Simulation summary

GaBAs2 (space group P-4m2, no. 115), +2% biaxial strain in the (001) plane; DFT-PBE; strain energy: 7.395 meV/atom; average in-plane stress (tensile positive): 3.134 GPa
rock-salt InN (space group Fm-3m); DFT (LDA) (remark: doubtful); N(E) within ~0.4 eV of E_F: 0.043 states/eV per atom
Ba2N (barium nitride) (space group R-3m, no. 166), at 1 GPa; DFT-PBE; N(E) within ~0.2 eV of E_F: 0.640 states/eV per atom; mean magnitude of the group velocity on the Fermi surface: 2.812 10⁵ m/s
Ag-Pb compound AgPb3 (space group Pm-3m, no. 221); DFT-PBEsol; bulk modulus B_0: 55 GPa